Crystal	Symmetry	Theory	Result
(10-10)-oriented Ba2Th3CSb3 surface	P63/mcm, #193	DFT (r2SCAN)	workfunction 3.3 eV
BiZn8Co15S32	R-3m, #166	DFT (r2SCAN)	shear elastic modulus 56 GPa; Young's modulus of elasticity 143 GPa